Computed values

Zr<sub>2</sub>SnH (space group I4/mcm) by r2SCAN => E<sub>form</sub> -0.63 eV per atom
Li8ZrO6 (space group R-3) by r2SCAN => E<sub>form</sub> -2.38 eV per atom [measured: formation enthalpy -3564.8 kJ/mol, or -2.4631 eV/atom (298 K)]
KCuThTe<sub>3</sub> (space group Cmcm) by r2SCAN => E<sub>form</sub> -1.18 eV per atom
KAuPo (space group Pmma) by PBEsol => E<sub>form</sub> -0.44 eV per atom